{"formula": "β-gallium oxide", "sg": "C2/m", "case": "Ca_Ga, charge +1, spin 1, on the Ga site with 6 O at a mean 2.00 Å, about C1 symmetry, nucleus: Ga with 4 O at 1.81 to 1.88 Å, 3.59 Å from the atom with the most spin", "xc": "PBEsol on HSE06 geometries", "remark": "the sign means little, as η is near 1", "⁶⁹Ga quadrupole coupling constant [MHz]": -28.9}
{"formula": "hexagonal gallium nitride", "case": "Al_Ga-Li_Ga complex, charge 0, spin 1, about C1 symmetry, nucleus: Ga with 4 N at 1.93 to 1.95 Å, 1.95 Å from the atom with the most spin, the lower in isotropic coupling's size of 2 such", "xc": "PBEsol on HSE06 geometries", "⁶⁹Ga quadrupole coupling constant [MHz]": 10.1, "N↑ − N↓ in the atom's Voronoi cell [electrons]": -0.001}